Crystal; Space group; Theory; Remark; Formation energy [eV atom⁻¹]
monoclinic CaP3; C2/m, monoclinic; mBEEF; doubtful: it includes the strain energy of another functional's geometry; -0.7
orthorhombic RhAgCo6Ir4; Fmm2, orthorhombic; PBEsol; -; 0.1
rhombohedral In4ScY2La; R-3m, rhombohedral; PET-OMAD-S (machine-learned potential); -; -0.5
monoclinic Cu3Pd2Y2; C2/m, monoclinic; PET-MAD-S 1.6 (machine-learned potential); -; -0.5
tetragonal ZnAuNi2; I-4m2, tetragonal; r²SCAN; doubtful: it includes the strain energy of another functional's geometry; 0.0
rhombohedral CoLa2Sr2Te2O12; R-3, rhombohedral; r²SCAN; -; -2.4
tetragonal Cu2Ag3; P4mm, tetragonal; r²SCAN; -; 0.1
rhombohedral PtRaCl6; R-3m, rhombohedral; PBEsol; -; -1.3